First-principles data

[GGA-PBEsol] Cu-In compound CuIn4 (space group C2/m): shortest distance from Cu to its first shell of neighbours = 2.693 Å, longest distance from Cu to its first shell of neighbours = 2.706 Å
[GGA-PBEsol] PtAg2Cu3 (space group Cm): shortest distance from Cu to its first shell of neighbours = 2.583 Å, longest distance from Cu to its first shell of neighbours = 2.780 Å
[GGA-PBEsol] Cu1 O1 S1 Y1 (space group Pmm2), pressurized to 10 GPa (remark: doubtful): shortest distance from Cu to its first shell of neighbours = 2.023 Å
[r²SCAN] Ag-Cu-Al compound Ag2Cu3Al3 (space group C2/m): shortest distance from Cu to its first shell of neighbours = 2.503 Å, longest distance from Cu to its first shell of neighbours = 3.257 Å
[GGA-PBE] Co-Au-Cu compound CoAu2Cu3 (space group P2/m): shortest distance from Cu to its first shell of neighbours = 2.573 Å, longest distance from Cu to its first shell of neighbours = 2.757 Å
[GGA-PBE] In3Cu5O4 (indium copper oxide) (space group C2/m): shortest distance from Cu to its first shell of neighbours = 1.847 Å, longest distance from Cu to its first shell of neighbours = 1.867 Å
[r²SCAN] InCu7O4 (indium copper oxide) (space group C2/m): shortest distance from Cu to its first shell of neighbours = 1.820 Å, longest distance from Cu to its first shell of neighbours = 1.852 Å
[GGA-PBEsol] Ag1 Au1 Cu2 La4 Se8 (space group P2): shortest distance from Cu to its first shell of neighbours = 2.399 Å, longest distance from Cu to its first shell of neighbours = 2.413 Å
[GGA-PBE] Ni2Cu3 (space group C2/m): shortest distance from Cu to its first shell of neighbours = 2.517 Å, longest distance from Cu to its first shell of neighbours = 2.557 Å
[GGA-PBEsol] Cu1 O8 S2 Sb1 (space group Pm): shortest distance from Cu to its first shell of neighbours = 1.954 Å, longest distance from Cu to its first shell of neighbours = 1.991 Å
[GGA-PBE] Ru-Pt-Cu-Al compound RuPtCu2Al8 (space group C2): shortest distance from Cu to its first shell of neighbours = 2.513 Å, longest distance from Cu to its first shell of neighbours = 2.630 Å
[PBE+D3(BJ)] Al1 Br1 Cu1 I3 (space group Cm) (remark: doubtful): shortest distance from Cu to its first shell of neighbours = 2.661 Å